DFT results

DFT-r2SCAN gives neutral Zr_{Bi} (site 2 of 2) in ZrBi2CaO6 [R3] (30-atom supercell) a net magnetic moment of the simulation cell (spin only) of 1 μB.

DFT-PBEsol gives Si_{Sb} in K4Cu2SbBi [Amm2] (site fraction 1/4) (remark: doubtful) a net magnetic moment of the simulation cell (spin only) of 0.500 μB and a highest spin moment of any atom of 0.075 μB.